Crystal, System, Theory, Remark, Net spin on all the As atoms [electrons], Net spin on all the B atoms [electrons], Net spin on all the Ga atoms [electrons], Net spin on all the O atoms [electrons]
GaAs, "(O_As–B_Ga) defect complex, q = 0, S = 1/2, approximately C_3v symmetry", r2SCAN on HSE06 geometries, this charge is never the stable one, 0.12, 0.60, 0.25, 0.03